Simulation summary

* AlSb (F-43m) with 6.25% of the Sb atoms replaced by O (1.1×10²¹ cm⁻³), periodic neutral dopants, r2SCAN+rVV10 lattice of the undoped material, dopant site symmetry 3m, SOC not included: LAK on r²SCAN geometries (remark: not checked against measurements) O character at the bottom of the conduction band 0.5 %, CB edge exchange splitting (minority spin minus majority spin) 0.050 eV
* BP (F-43m) with O on 6.25% of the P sites (2.7×10²¹ cm⁻³), periodic array of neutral dopants, at the undoped r2SCAN lattice, site symmetry 3m, no spin-orbit coupling: r2SCAN (remark: not checked against measurements) O character at the bottom of the conduction band 4.0 %, CB edge exchange splitting (minority spin minus majority spin) -0.384 eV